First-principles data

| Formula | Space group | Case | Method | Remark | Result |
|---|---|---|---|---|---|
| initially bare Si(100), with buckled dimers (p(2×2)), then modified (added HBr: 5.1 per nm²) | - | recoil ejection of SiHBr from the surface, kick along the outward normal to the group SiHBr as a whole, which has 2 Si-Si bonds to the surface and whose Si lies 2.12 Å below the highest atom, 1.18 nm² cell at 0 K | DFT (r2SCAN) | Bader's method divides the host's own bonds unreliably | q(Si) of the kicked atom (Bader partitioning, before recoil) 1.24 e; avg. Bader charge (bonded Si neighbors, pre-kick) -0.02 e |
| single Pt atom adsorbed on the Ru(0001) surface at a biaxial tensile strain of 1.5% | - | - | transition-state theory on RPBE with r²SCAN+rVV10's prefactor | not checked against measurements | single-path hopping rate in the most favourable direction at 25 °C 2.1e+07 s⁻¹; single-path hopping rate in the most favourable direction at 100 °C 2.1e+08 s⁻¹; single-path hopping rate in the most favourable direction at 250 °C 3e+09 s⁻¹; single-path hopping rate in the most favourable direction at 400 °C 1.3e+10 s⁻¹ |
| I-adsorbed InP(110) (θ = 2.7 I/nm², initially adsorbate-free surface) | - | reaction I(g) → I(surface), 1.47 nm^2 surface supercell | HSE06//r²SCAN+rVV10 | r2SCAN+rVV10 missed its lab check on metals; a rebuilt layer, which a real surface needn't reach | average ΔE of reaction over the coverage range from zero to the present coverage -2.21 eV |
| SiH3SiH2* → SiH3* + SiH2* on Cl-precovered, Si-terminated Mo3Si(110) (4.4 Cl/nm²) | - | cell cross-section 1.35 nm^2 | harmonic transition-state theory on optB88-vdW//rev-vdW-DF2 | the same calculation in rev-vdW-DF2 missed its lab check on clean surfaces' barriers; the layer rearranges into a higher form than its reference, and a lower one may exist; an adsorbate has partly split; an adsorbed state may be short-lived | log₁₀ of the forward rate constant kf (s⁻¹) at 200 °C 9.5; log₁₀ of the forward rate constant kf (s⁻¹) at 300 °C 10.1; log₁₀ of the forward rate constant kf (s⁻¹) at 400 °C 10.6 |
| monoclinic ZrO2 | P2_1/c | Hf–N defect pair (Hf_Zr–N_O), charge +2, spin 1/2, on the O site with 3 Zr at a mean 2.09 Å, about C1 symmetry, nucleus: N with 1 O at 1.38 Å, 1 Zr at 2.16 Å and 1 Hf at 2.24 Å, part of the defect and with the most spin | DD-PBE0 on HSE06 geometries | - | isotropic part of the nitrogen-14 hyperfine tensor 30.5 MHz; nitrogen-14 anisotropic hyperfine parameter (A∥ − a)/2 39.4 MHz; quadrupolar coupling constant CQ for nitrogen-14 -6.77 MHz; spin density integrated over the atom's Voronoi cell 0.765 electrons |
| reaction Ni(iPr-dad)2* → Ni(CH3CH(CH3)NCHCHNC(CH3)CH3)(iPr-dad)* + H* on Al/Ni-terminated NiAl(110) precovered with 0.6 iPr-dad per nm² | - | 1.64 nm² cell, iPr-dad: 1,4-diisopropyl-1,4-diazabutadiene | harmonic transition-state theory on optB88-vdW//rev-vdW-DF2 | the same calculation in rev-vdW-DF2 missed its lab check on clean surfaces' barriers; any barrier to entering the layer is left out; may be too fast, as any rise to the separated fragments isn't counted | log10 of the reactive sticking coefficient at 300 °C, neglecting site blocking by the layer -0.1 |
| aqueous GeH(GeH3)F–H + F⁻ reaction (Ge–H scission, cluster model of germanium) | - | 3 additional explicit water molecules, 1 M etchant, associative mechanism | ωB97M-V/SMD//B3LYP-D4 | this method missed its lab check | Gibbs free energy change for forming the intermediate adduct from the separated reactants at 25 °C 20.5 kJ mol⁻¹; Gibbs energy ΔG of the post-reactive complex relative to the reactants at infinite separation (25 °C) 0.3 kJ mol⁻¹ |
| reactant complex of the gas-phase protolysis Ir(acac)(cod) + (CH3)2NNH2 → Ir(CH3N(CH3)NH)(cod) + Hacac | - | singlet; Hacac: acetylacetone (enol), acac: acetylacetonate, cod: 1,5-cyclooctadiene | ωB97X-D3(BJ) | - | entropy relative to the separated reactants at 298 K and 1 bar -193.1 J/(mol K); Hirshfeld fragment charge (first reactant) -0.15 e |